Computed values

According to vdW-DF2, arsenic (space group No. 14) has a bulk modulus of 22 GPa. As measured, As (R-3m) has a bulk modulus of 59 GPa.
According to HSE, a neutral Sr monovacancy in Ca2SrTeO6 (space group No. 148) (40-atom host supercell, chemical potentials taken from the elemental phases) (remark: doubtful: it includes the strain energy of another functional's geometry) has a formation energy of 9.07 eV.
At the HSE level, a neutral Ge monovacancy in Pt4ThGe12 (space group No. 204) (cell size N_atoms = 34) shows a density of states within about 0.4 eV of the Fermi level of 0.320 states/eV per atom.
At the GGA-PBEsol level, ZnLaSi (space group No. 194) (remark: without LO-TO splitting) shows a highest zone-center phonon of 331 cm⁻¹.
At the HISS level, a (010) slab of HgCu2GeS3Se (space group No. 8) (film thickness 3.9 Å) shows an ionization energy of 6.88 eV.
According to GGA-PBEsol, CoPTe (space group No. 29) has a shear modulus (Hill average) of 98.93 GPa, a Young's modulus (Hill average) of 239.9 GPa, a Poisson's ratio (Hill average) of 0.212, a longitudinal speed of sound in a polycrystal of 6.021 km/s and a transverse speed of sound in a polycrystal of 3.638 km/s.
According to GGA-PBEsol, the (11-20) surface of LuTlPo2 (space group R-3m) (4.4 Å film) has a surface energy of 0.35 J/m².
At the WC level, a (100) slab of Zn2CdO3 (space group No. 119) (film thickness 6.6 Å) (remark: doubtful: it includes the strain energy of another functional's geometry) shows a surface energy of 1.13 J/m².
According to GGA-PBEsol, Mg4Zn4SeTe7 (space group Pmm2) has a volume of 29.7 Å³ per atom.
According to r²SCAN, Sb substituting for Se (site 2 of 3) in Zn6S2Se3Te (space group Cm) (1 in 9) has a lattice constant a of 13.31 Å, a lattice constant b of 3.978 Å, a lattice constant c of 11.42 Å, a mean distance from the doped site to its 4 nearest neighbours of 2.545 Å and a change in volume per atom of 1.226 %.
At the HSE level, a (110) slab of GaFeZr4 (space group No. 124) (film thickness 9.1 Å) (remark: doubtful: it includes the strain energy of another functional's geometry) shows a surface energy of 1.47 J/m².
At the MACE-MPA-0 (machine-learned potential) level, Pt substituting for Sb (3-fold site) in stibnite Sb2S3 (space group Pnma) (1 in 16) (remark: doubtful: it includes the strain energy of another functional's geometry) shows a substitution energy of 0.52 eV.
According to GGA-PBEsol, ordered Li2PbSn0.5Ge0.5S2Se2 (space group No. 3) has a mean distance from Sn to its 4 nearest neighbours of 2.457 Å and a mean distance from Ge to its 4 nearest neighbours of 2.307 Å.
At the PET-OMat-S (machine-learned potential) level, ordered LiGaSTe0.75Se0.25 (space group No. 1) shows a formation energy of -0.85 eV per atom.
At the PBEsol+DMFT level, the (100) surface of NbNi2Al5 (space group I4/mmm) (3.9 Å film) shows a largest lasting moment of a d shell in the paramagnet of 0.140 μB, a largest instantaneous moment of a d shell of 1.739 μB and a mass enhancement of the quasiparticles of 1.120.
At the HISS level, a (0001) slab of tin ditelluride (space group No. 164) (film thickness 17.1 Å) shows a work function of 5.23 eV.
At the r²SCAN+D3(BJ) level, a (001) slab of yttrium scandate (space group No. 62) (film thickness 5.4 Å) shows an electron affinity of 2.19 eV.
According to mBEEF, InAg2Sr2 (space group No. 15) (remark: doubtful: it includes the strain energy of another functional's geometry) has a formation energy of -0.44 eV per atom.
At the r²SCAN level, a (100) slab of Zn2CdTe3 (space group No. 36) (film thickness 19.7 Å) shows a surface energy of 0.26 J/m².
According to GFN1-xTB (tight binding), B3AlNP3 (space group No. 38) has an elastic Debye temperature of 816.6 K.
At the LDA level, a neutral Al monovacancy (site 1 of 2) in AlInO3 (space group No. 146) (cell size N_atoms = 40) shows a net spin moment of the cell of 3 μB and a largest spin moment on one atom of 0.477 μB.
According to PBEsol+D3(BJ), Rh9TaPu2 (space group No. 164) (remark: doubtful: a missing or small moment may come from starting with too little spin, or none) has a volume of 14.4 Å³ per atom.
According to r²SCAN+SOC, a (0001) slab of Ni2Ru5 (space group No. 166) (film thickness 14.8 Å) has a density of states within about 0.2 eV of the Fermi level of 1.316 states/eV per atom.
At the HSE level, a (010) slab of CoRu2Sc3 (space group No. 65) (film thickness 6.6 Å) (remark: doubtful: it includes the strain energy of another functional's geometry) shows a surface energy of 2.30 J/m².